Y4Ga2Al (space group R-3m); HSE06 hybrid DFT (remark: without LO-TO splitting); highest Γ-point phonon frequency: 232 cm^-1
Mg2Hg3OTe4 (space group R3m); MACE-MPA-0 (machine-learned potential) (remark: without LO-TO splitting); highest Γ-point phonon frequency: 417 cm^-1
Ca3AuN (space group Pm-3m); r2SCAN meta-GGA (remark: without LO-TO splitting); highest Γ-point phonon frequency: 331 cm^-1
Zn4Sn3GeN8 (space group P1), at 15 GPa; HSE12s (remark: without LO-TO splitting); highest Γ-point phonon frequency: 818 cm^-1
La3Y3InGa2Ge3 (space group C2), +3% biaxial strain in the (001) plane; r2SCAN meta-GGA (remark: without LO-TO splitting); highest Γ-point phonon frequency: 175 cm^-1
Pb4GeSn3 (space group Amm2), -2.4% biaxial strain in the (010) plane; DFT-LDA (remark: without LO-TO splitting); highest Γ-point phonon frequency: 201 cm^-1
dinickel boride (space group I4/mcm), +1% biaxial strain in the (001) plane; r2SCAN meta-GGA (remark: without LO-TO splitting); highest Γ-point phonon frequency: 479 cm^-1
Ag2ScF5 (space group Immm), on the lattice of Ag2AlF5; r2SCAN meta-GGA (remark: without LO-TO splitting); highest Γ-point phonon frequency: 867 cm^-1
AgSbS (space group C2/m), at 3 GPa; DFT (PBEsol) (remark: without LO-TO splitting); highest Γ-point phonon frequency: 264 cm^-1
In3Al5P6Bi2 (space group R3m); PET-MAD-S 1.6 (machine-learned potential) (remark: without LO-TO splitting); highest Γ-point phonon frequency: 458 cm^-1
ScAl3N4 (space group P3m1); r2SCAN meta-GGA (remark: without LO-TO splitting); highest Γ-point phonon frequency: 825 cm^-1
NaMgAsO4 (space group I-4), at 20 GPa; HSE06 hybrid DFT (remark: without LO-TO splitting); highest Γ-point phonon frequency: 924 cm^-1